DFT results

We ran LDA on a two-dimensional (2D) nanosheet of BN (boron nitride) (-0.75% equibiaxial in-plane strain) and found that its VBM depth below vacuum is 6.19 eV.

When CsReN₂F₂ (space group C2/c) is calculated with PBEsol, the unit-cell edge length a is 9.232 Å, the unit-cell parameter b is 7.979 Å, the c-axis length is 6.511 Å, the volumetric mass density is 5.687 g/cm³, the mean NN distance is 2.013 Å and the conventional unit-cell parameter β is 110.3 °.

We ran PBEsol on CsLiTa2O6 (space group Pmm2) and found that its E_f is -2.62 eV atom⁻¹.

We ran PET-MAD-S 1.6 (machine-learned potential) on GeBiSbTe₄ (space group I4̄m2) and found that its softest optical mode frequency at q = 0 (negative if unstable) is -123.5 cm^-1.

When Ta5Pt3Si8 (space group Pm) (+1.5% biaxial strain in the (001) plane) is calculated with r2SCAN, the average DOS within approximately ±0.4 eV of the Fermi level is 0.386 states/eV per atom, the strain energy is 4.590 meV atom⁻¹ and the average in-plane stress (σ_xx + σ_yy)/2 (tensile > 0) is 3.061 GPa.

When GeSiO₄ (space group I4̄) (ε_biax = +1.5% in the (001) plane) is calculated with PBE, the computed minimum direct band gap is 4.604 eV.

When 3C-silicon carbide ((111) biaxial strain, ε_∥ = +3%, ε_⊥ = 0) is calculated with PBEsol, the strain energy is 32.20 meV atom⁻¹ and the average in-plane stress (σ_xx + σ_yy)/2 (tensile > 0) is 15.86 GPa.

We ran PBE on InScF6 (space group P-3m1) and found that its computed band gap E_g is 3.74 eV.